DFT results

Formula; Theory; Remark; Reaction energy (each species adsorbed separately) [eV]
the reaction NH* + O* → OH* + N* on Rh(100); optB88-vdW//rev-vdW-DF2; not checked against measurements; 0.16